First-principles data

Calculations on InGa3Te4 (I-42m) with r2SCAN (remark: doubtful: it includes the strain energy of another functional's geometry) yield an energy of mixing from InTe and GaTe in the I4/mcm structure of 30.81 meV/atom.